Calculated properties

- the reaction NO* → N* + O* on Si-terminated NbSi2(10-12): harmonic transition-state theory on optB88-vdW//rev-vdW-DF2 (remark: the same calculation in rev-vdW-DF2 missed its lab check on barriers; the surface itself rearranges) log10 k<sub>fwd</sub> (s⁻¹) at 200 °C 10.0, log10 k<sub>fwd</sub> (s⁻¹) at 300 °C 10.6, log10 k<sub>fwd</sub> (s⁻¹) at 400 °C 11.0, lg(k<sub>rev</sub>/s⁻¹) at 300 °C, site-normalised, unit coverages -18.9
- BF3 adsorbed on dried amorphous SiO2, with strained, exposed Si and 1.4 free OH per nm², coverage 0.69 per nm², intact: HSE06-D3//r²SCAN+rVV10 (remark: the same calculation in r2SCAN+rVV10 missed its lab check; one small patch, and a learned potential made the glass; the surface is metastable, as it has a lower form; at best metastable, as a reacted form is lower in r2SCAN+rVV10) adsorption energy (negative if bound) -0.68 eV
- SiH3Cl adsorbed on Si-terminated NiSi2(111) precovered with 3.3 (EtCp) per nm², A = 1.54 nm²: r²SCAN+rVV10//rev-vdW-DF2 (remark: the same calculation in rev-vdW-DF2 missed its lab check on clean surfaces; the layer has a lower arrangement that the search missed; the search may have missed a lower arrangement of the layer; the clean surface's cell may differ in width) coverage-induced change in adsorption energy from the clean surface (positive if weaker) -0.04 eV
- hafnium monosilicide (Pnma), randomly distributed Si vacancies, defect-to-lattice-site ratio 6.2:100, corresponding to 12% of the silicon positions: PBEsol DOS at E<sub>F</sub> 0.52 states/(eV atom)
- hexagonal lanthanum sesquioxide, V<sub>O</sub>-V<sub>O</sub> associate, charge -2, spin 1, on the O site with 6 La at a mean 2.73 Å and the O site with 4 La at a mean 2.39 Å, about Cs symmetry, nucleus: La with 6 O at 2.41 to 3.05 Å, with the most spin: DD-PBE0 on HSE06 geometries (remark: hardly checked against measurements for such a metal; the orbital term is left out, and may be large; the isotropic part lacks core polarization) isotropic part of the ¹³⁹La hyperfine tensor 160 MHz, lanthanum-139 axial hyperfine parameter b (with A∥ = a + 2b) 7.45 MHz
- Si nitride Si-N scission by NH<sub>3</sub> (Si(NH<sub>2</sub>)<sub>3</sub>-N(SiH<sub>3</sub>)<sub>2</sub> cluster, aqueous phase), 3 added explicit waters, c(etchant) = 1 mol/L, along the associative path: LC-ωPBE-D3(BJ)/SMD//B3LYP-D4 (remark: this method missed its lab check) reactant-complex free energy at 25 °C, referenced to the free reactants 19.9 kJ/mol, relative Gibbs energy of TS1 (Si-O bond forming and H transfer, 25 °C, separated reactants taken as zero) 89.2 kJ/mol, free energy of intermediate 1 (adduct) at 25 °C with respect to the separated reactants 3.6 kJ/mol, relative Gibbs energy of the adduct INT2 (25 °C, separated reactants as zero) 63.9 kJ/mol, TS3 free energy vs. free reactants (H transfer with Si-N bond rupture, 25 °C) 118.8 kJ/mol, ΔG of the product complex vs. separated reactants (25 °C) 26.2 kJ/mol
- bare InP(110), surface In atom (bonded to 3 P, and to N of the adsorbate; 0.1 Å below the adsorbate-free surface's top heavy atom; one of 2 alike) beside the adsorbed product of the step Hf(NMe2)4 → Hf(NMe2)3* + NMe2*, coverage 0.68 per nm²: r²SCAN on r²SCAN+rVV10 geometries (remark: the product may have lower forms) Bader effective charge of indium in the ground state 1.12 e, q<sub>Bader</sub>(In) with the core hole (hole charge included) 1.30 e, difference between the highest and lowest initial-state In 3d5/2 shifts of like atoms 0.31 eV
- amorphous In-Zn mixed oxide with a molar In-to-Zn ratio of 5:1, O atom (bonded to 3 In and 1 Zn; 3.53 Å from the defect) at an O vacancy holding two H (charge 0; as two H on metals; the missing O was bonded to 4 In and 1 Zn; nearest metals Zn at 1.7 Å, In at 2.4 Å, In at 2.6 Å, In at 2.7 Å and In at 2.7 Å): r²SCAN (remark: not checked against measurements; a learned potential made the glass; with the core hole its sign may differ) initial-state O 1s binding energy relative to the average for oxygen in the defect-free film 0.44 eV, initial-state chemical shift of the O 1s XPS binding energy from the same atom's defect-free value 0.11 eV
- an isolated pair of neutral H and I atoms, lowest electronic state found, relative to the separate atoms: scalar-relativistic Hartree-Fock (remark: not checked against measurements) two-body interaction energy at 0.6 Å separation 76.71 eV, two-body interaction energy at 0.7 Å separation 47.11 eV, two-body interaction energy at 0.8 Å separation 28.56 eV, two-body interaction energy at 0.9 Å separation 16.61 eV, two-body interaction energy at 1 Å separation 8.946 eV, two-body interaction energy at 1.1 Å separation 4.088 eV
- gas-phase dissociative ionization e⁻ + AlH2(hmds) → AlH(hmds) + H⁺ + 2 e⁻, hmds: bis(trimethylsilyl)amido: r²SCAN-D4//ωB97X-D3(BJ) (remark: not checked against measurements) minimum energy thermochemically required for the reaction at 0 K 17.01 eV
- β-Si3N4(0001) with 6.0 NH2 and 6.0 NH per nm², band of the Si-N stretch of NH2 bonded to Si (mixed with the motion of the slab's own bonds; one mode per cell) at the reacting site after the step N-H* + SiMe3(NMe2) → N-SiMe2(NMe2)* + CH4, 1.5 nm² cell: r²SCAN+rVV10 (remark: not checked against measurements; the product may have lower forms) per-cell infrared absorption intensity for light polarized normal to the surface 24 km/mol
- CF<sub>2</sub>CCHCCF* → CCCHCCF<sub>2</sub>* + F* on the Al-terminated θ-CuAl<sub>2</sub>(001) surface: RPBE//rev-vdW-DF2 (remark: not checked against measurements) reaction energy with each species adsorbed separately -1.79 eV
- amorphous HfO2 with 6.7 OH per nm², trimethoxy(phenyl)silane adsorbed, 1.19 nm² cell: r²SCAN+rVV10 (remark: includes a surface proton's move; one patch of a glass that a learned potential made) minimum Si(molecule)–O(surface) distance 1.68 angstrom, minimum O(molecule)–Hf(surface) distance 2.15 angstrom, minimum O(molecule)–H(surface) distance 1.65 angstrom, Δd<sub>max</sub>(Si–O)/d<sub>0</sub> upon adsorption 17 %, Q<sub>Bader</sub>(adsorbate) 0.08 e
- gaseous disilazane⁺, doublet, cation of: disilazane: ωB97X-D3(BJ) charge on each SiH<sub>3</sub> unit by Hirshfeld partitioning 0.45 e, Hirshfeld group charge of NH 0.10 e, spin population of each SiH<sub>3</sub> moiety from Hirshfeld analysis 0.12, NH group Hirshfeld spin population 0.76
- H-terminated Si(001)-(2×1) under +1.5% in-plane strain, reaction SiCl2(g) + H* → SiHCl2* (insertion in a surface bond) at a surface Si atom, surface supercell of 2.44 nm²: transition-state theory on ωB97M-V//r²SCAN+rVV10 (remark: not checked against measurements) log10 of the number of barrier crossings per second per free site from the gas at 1 Torr, 400 °C -0.9, log10 of the number of barrier crossings per second per free site from the gas at 1 Torr, 600 °C -0.3, log10 of the number of barrier crossings per second per free site from the gas at 1 Torr, 800 °C 0.1, log10 of the number of barrier crossings per second per free site from the gas at 1 Torr, 1000 °C 0.4, log10[k(400 °C)/s⁻¹], starting from the adsorbed state 6.1, log10[k(600 °C)/s⁻¹], starting from the adsorbed state 7.5
- metallic silver, Mg<sub>Ag</sub> center: r²SCAN (remark: the same calculation in PBEsol missed its lab check) relaxation volume 0.6 Å³, slope of the defect formation energy versus biaxial strain in the (111) plane (tensile positive) -4 meV/%, formation energy change per unit tensile strain under [100] uniaxial stress -1 meV/%
- reaction Ru(dmpd)* → Ru(CH3C(CH2)CC(CH2)CH3)* + H* on Ru(10-11), dmpd: 2,4-dimethylpentadienyl: harmonic transition-state theory on r²SCAN+rVV10//rev-vdW-DF2 (remark: the same calculation in rev-vdW-DF2 missed its lab check on barriers) log10 k<sub>fwd</sub> (s⁻¹) at 200 °C 5.5, log10 k<sub>fwd</sub> (s⁻¹) at 300 °C 6.8, log10 k<sub>fwd</sub> (s⁻¹) at 400 °C 7.8, lg(k<sub>rev</sub>/s⁻¹) at 300 °C, site-normalised, unit coverages 3.1
- H atom loss from gas-phase CH<sub>2</sub>=NH to form H<sub>2</sub>CN, parent molecule: methanimine: B2GP-PLYP-D3(BJ)//ωB97X-D3(BJ) (remark: not checked against measurements) bond cleavage energy at 0 K 3.65 eV
- gas-phase addition MoO2(acac)2 + H2O → MoO(acac)2(OH)2, acac: acetylacetonate: PBE0-D3(BJ)//ωB97X-D3(BJ) (remark: not checked against measurements) ΔH<sub>rxn</sub> at 298 K 52.5 kJ/mol
- rutile TiO2, (101) film at +1% biaxial strain, space group P1, the ideal rutile cell's axes: PBEsol on r²SCAN+rVV10 geometries (remark: not checked against measurements; its symmetry isn't settled) a-axis Born effective charge averaged over the Ti atoms 6.10 e, avg. Ti Born effective charge (BEC, bb component) 6.14 e, mean titanium Born dynamical charge along c 7.64 e, a-axis Born effective charge averaged over the O atoms -3.05 e, avg. O Born effective charge (BEC, bb component) -3.07 e, mean oxygen Born dynamical charge along c -3.82 e
- m-HfO<sub>2</sub>(001) on a-SiO<sub>2</sub>, Si atom (bonded to 4 O at 1.59 to 1.64 Å; 2.2 Å from the defect's centre; 3.0 Å into the amorphous SiO2 from the interface) at interstitial H (charge +1; 2.2 Å into the amorphous SiO2 from the interface) in a stack: HSE06 ΔSCF (remark: atoms' shifts narrowly missed their lab check; one small model of the interface; includes a wider rearrangement of the stack; the frozen core made Si's shifts 12% too large in test molecules) Si 2p binding energy shift relative to the average inside the defect-free amorphous SiO<sub>2</sub> -0.09 eV
- third transition state in the aqueous cleavage of the Y-O bond of YCl2(H2O)-OY(OH)2(H2O) (a cluster model of Y2O3) by H2O2 (keeping its O-O bond), 3 further explicit waters, etchant at 1 mol/L, a path on which the metal first binds the new group; at this point: 2 H transfers: B3LYP-D4/C-PCM internuclear distance of the scissile Y–O bond to the leaving group 2.486 angstrom, magnitude of the imaginary frequency ν‡ 885 cm⁻¹
- a-InGaZnO<sub>4</sub> containing one excess H2O as molecular water or two hydroxyls, mean over sites beside voids, Fermi level at the conduction band minimum, against water vapour: HSE06 (relaxed in HSE06) (remark: a learned potential made the glass; not checked against measurements, and a related check on crystals missed; without dispersion) formation energy (charge 0, as two hydroxyls) -0.83 eV, formation energy (charge 0, as a whole molecule) -0.49 eV
- reaction Pt(CH3)3Cp(g) + 5/2 SiH2Cl2(g) → PtSi(s) + CpH(g) + 3/2 SiCl2(g) + 3/2 C2H4(g) + 5/2 H2(g) + 2 HCl(g): ωB97M-V with measured sublimation enthalpies and rev-vdW-DF2's formation energy of the solid (remark: this method missed its lab check) ΔH_298K for the reaction 1.81 eV